First-principles data

AgFeTaO6 [P312], on the lattice of TaRuAgO6 by DFT-PBEsol → density of states within about 0.2 eV of the Fermi level 0.426 states/eV per atom, spin polarisation near the Fermi level 22.77 %, largest spin moment on one atom 2.179 μB
Bi5SiS4 [I4/m] by DFT-PBEsol → density of states within about 0.2 eV of the Fermi level 0.583 states/eV per atom
Sc3TiSn2N2 [P3m1], +1.6% biaxial strain in the (0001) plane, other dimensions held by DFT-r2SCAN → density of states within about 0.2 eV of the Fermi level 0.408 states/eV per atom, energy relative to the unstrained cell 7.931 meV/atom, mean in-plane stress, positive in tension 4.668 GPa
LaLi2Si2 [P4/mmm] by DFT-HSE06 → density of states within about 0.2 eV of the Fermi level 0.400 states/eV per atom
Ru4VSc3 [R-3m] by DFT-PBEsol → density of states within about 0.2 eV of the Fermi level 0.578 states/eV per atom
AuSi [P6_3/mmc] by optB88-vdW → density of states within about 0.2 eV of the Fermi level 0.374 states/eV per atom, mean Fermi velocity 8.985 10⁵ m/s, shear modulus (Hill average) 15.12 GPa, Young's modulus (Hill average) 43.17 GPa, elastic constant C11 125.5 GPa, elastic constant C12 88.69 GPa
rock-salt ScSe [Fm-3m], -3% biaxial strain in the (111) plane by rSCAN → density of states within about 0.2 eV of the Fermi level 0.566 states/eV per atom, mean Fermi velocity 6.609 10⁵ m/s, energy relative to the unstrained cell 13.43 meV/atom, mean in-plane stress, positive in tension -3.341 GPa
AgIn2Sb [Amm2] by DFT-r2SCAN → density of states within about 0.2 eV of the Fermi level 0.329 states/eV per atom, mean Fermi velocity 6.409 10⁵ m/s
Pd3Ti [Pmmn] by DFT (LDA) → density of states within about 0.2 eV of the Fermi level 0.510 states/eV per atom
NiIr2 [P-3m1], -0.75% biaxial strain in the (11-20) plane by DFT-HSE06 → density of states within about 0.2 eV of the Fermi level 0.705 states/eV per atom, mean Fermi velocity 6.367 10⁵ m/s, energy relative to the unstrained cell 3.196 meV/atom, mean in-plane stress, positive in tension -5.385 GPa
SnNi3 [P6_3/mmc] by AM05 → density of states within about 0.2 eV of the Fermi level 0.619 states/eV per atom
CoPtGeSi [Pm], on the lattice of PtPdGeSi by SCAN → density of states within about 0.2 eV of the Fermi level 0.291 states/eV per atom
In2Au3PdCa2 [P3m1], +2% biaxial strain in the (0001) plane by DFT-PBEsol → density of states within about 0.2 eV of the Fermi level 0.472 states/eV per atom, energy relative to the unstrained cell 8.221 meV/atom, mean in-plane stress, positive in tension 3.029 GPa
D019 Ir3Mo, +3% uniaxial strain along [1-100] by DFT (LDA) → density of states within about 0.2 eV of the Fermi level 0.632 states/eV per atom
Co4Fe3Ge [P4/mmm] by TM → density of states within about 0.2 eV of the Fermi level 0.621 states/eV per atom, spin polarisation near the Fermi level -45.13 %, largest spin moment on one atom 2.850 μB
L12 Co3V, +2% biaxial strain in the (111) plane by DFT-HSE06 → density of states within about 0.2 eV of the Fermi level 0.324 states/eV per atom, mean Fermi velocity 4.840 10⁵ m/s
Ni5V [C2/m], on the lattice of TiNi5 by HSEsol → density of states within about 0.2 eV of the Fermi level 0.510 states/eV per atom
Ni3Li2As [R-3m] by DFT (LDA) → density of states within about 0.2 eV of the Fermi level 0.523 states/eV per atom
PtRbF6 [R-3m] by SCAN → density of states within about 0.2 eV of the Fermi level 1.353 states/eV per atom
NiPd2Fe4Mn [P4/mmm], +2.4% uniaxial strain along [100] by DFT (LDA) → density of states within about 0.2 eV of the Fermi level 0.856 states/eV per atom, spin polarisation near the Fermi level -42.35 %, largest spin moment on one atom 3.104 μB
Ta6PdPt [Pm-3], +0.8% uniaxial strain along [111] by DFT-r2SCAN → density of states within about 0.2 eV of the Fermi level 1.005 states/eV per atom, energy relative to the unstrained cell 0.720 meV/atom, uniaxial stress, positive in tension 1.678 GPa
Ru3WNbTa [P4mm] by WC → density of states within about 0.2 eV of the Fermi level 0.904 states/eV per atom
ZrPtSe3Te [Pm] by r²SCAN+rVV10 → density of states within about 0.2 eV of the Fermi level 0.124 states/eV per atom
Ni4Ti [R-3m] by DFT-PBEsol → density of states within about 0.2 eV of the Fermi level 1.463 states/eV per atom, spin polarisation near the Fermi level -51.57 %, shear modulus (Hill average) 67.90 GPa, Young's modulus (Hill average) 182.3 GPa, elastic constant C11 297.5 GPa, elastic constant C12 129.4 GPa
V6O [P-31m] by LDA+U → density of states within about 0.2 eV of the Fermi level 1.351 states/eV per atom
VPt [P4/mmm] by DFT (LDA) → density of states within about 0.2 eV of the Fermi level 0.679 states/eV per atom, mean Fermi velocity 4.707 10⁵ m/s
gamma-Nb4N3 by DFT-PBEsol → density of states within about 0.2 eV of the Fermi level 0.408 states/eV per atom
CrCo2 [Cm], at 8 GPa by DFT-PBEsol → density of states within about 0.2 eV of the Fermi level 1.271 states/eV per atom, spin polarisation near the Fermi level 3.74 %, largest spin moment on one atom 0.375 μB
AlCu2Co2Rh [Imm2] by DFT-PBEsol → density of states within about 0.2 eV of the Fermi level 0.984 states/eV per atom, spin polarisation near the Fermi level -43.71 %, largest spin moment on one atom 1.446 μB
SnNi [C2/m] by DFT-HSE06 → density of states within about 0.2 eV of the Fermi level 0.234 states/eV per atom
WSn2S6 [C2/m], +2% uniaxial strain along [010] by r²SCAN+rVV10 → density of states within about 0.2 eV of the Fermi level 0.430 states/eV per atom, energy relative to the unstrained cell 2.726 meV/atom, uniaxial stress, positive in tension 2.142 GPa
CoPt3Ni2Si3 [Imm2], +1.5% uniaxial strain along [001] by v2-sregTM → density of states within about 0.2 eV of the Fermi level 0.680 states/eV per atom